{"compound": "Tl2TiF6", "space_group": "P-3m1", "system": "(11-20) surface, 11.8 Å film", "method": "HSE03", "calculated minimum vertical band gap [eV]": 4.722}
{"compound": "Ge2Si", "space_group": "Cmcm", "system": "(001) surface, 13.1 Å film, hydrogen-capped", "method": "HSE06@PBE", "calculated minimum vertical band gap [eV]": 0.907}